First-principles data

ScAgBaS₃ in P2₁/m by r2SCAN => mean phonon frequency (Ag) 91 cm-1, mean phonon frequency (Ba) 84 cm-1, mean phonon frequency (Sc) 193 cm-1, mean phonon frequency (S) 218 cm-1
MnCoY₂O₆ in P2₁/c by r²SCAN+U => mean phonon frequency (Y) 181 cm-1, mean phonon frequency (Co) 228 cm-1, mean phonon frequency (Mn) 348 cm-1, mean phonon frequency (O) 426 cm-1
PtCaSi₃ in I4mm by r2SCAN => mean phonon frequency (Ca) 163 cm-1, mean phonon frequency (Pt) 119 cm-1, mean phonon frequency (Si) 270 cm-1
GaSrGe in P6₃/mmc by r2SCAN => mean phonon frequency (Sr) 111 cm-1, mean phonon frequency (Ga) 139 cm-1, mean phonon frequency (Ge) 145 cm-1
Os₂Ba₆ON₆ in R3̄ by r2SCAN => mean phonon frequency (Ba) 88 cm-1, mean phonon frequency (Os) 131 cm-1, mean phonon frequency (O) 251 cm-1, mean phonon frequency (N) 370 cm-1
TaK₃S₄ in Pnma by r²SCAN+rVV10 => mean phonon frequency (K) 107 cm-1, mean phonon frequency (Ta) 150 cm-1, mean phonon frequency (S) 219 cm-1
BaCa2(CO3)2F2 in Cmcm by r2SCAN => mean phonon frequency (Ba) 94 cm-1, mean phonon frequency (Ca) 228 cm-1, mean phonon frequency (C) 1014 cm-1, mean phonon frequency (O) 500 cm-1, mean phonon frequency (F) 241 cm-1
Mo₂Y₅O₁₂ in Pmn2₁ by r²SCAN+U => mean phonon frequency (Y) 189 cm-1, mean phonon frequency (Mo) 248 cm-1, mean phonon frequency (O) 425 cm-1